Simulation summary

compound	space group	system	lab value	theory	formation energy from the elements [eV/atom]
ZrP2O7	Pnnm	-	-	r²SCAN+rVV10	-2.86
Rb2ZrO3 (rubidium zirconate)	Pnma, #62	-	-	r²SCAN+rVV10	-2.72
Cu3TaSe2S2	Cmm2	-	-	HSE06	-0.71
Ba3(AsO4)2 (barium arsenate)	R-3m, #166	-	formation enthalpy = -3421.7 kJ/mol (298.15 K)	HSE06	-2.38
Cs2TeSe2	Cmc21, #36	-	-	r²SCAN+rVV10	-1.04
B4 zinc oxide	-	NSP calculation	ZnO (hexagonal, P63mc): formation enthalpy = -350.5 kJ/mol (298 K)	r2SCAN	-1.64
TlV3O8	P21/m	-	-	r2SCAN	-2.35
Ca3As4	Fdd2	-	-	r²SCAN+rVV10	-1.12